First-principles data

We ran r2SCAN+rVV10 on the reaction GeH4(g) → GeH3* + H* (dissociative adsorption; GeH3 goes to the Al atom and H to the N atom) at two top atoms that face each other across a trough (bare Al and bare N) on bare AlN(10-10) surface (1.23 nm² surface cell) and found that its d(Ge–Al) at the TS (bond formed) is 3.16 Å, its d(H–N) at the TS (bond formed) is 1.62 Å, its TS bond length of the Ge–H bond that is cleaved is 1.71 Å and its lower bound on the imaginary mode frequency at the first-order saddle point is 766 cm-1.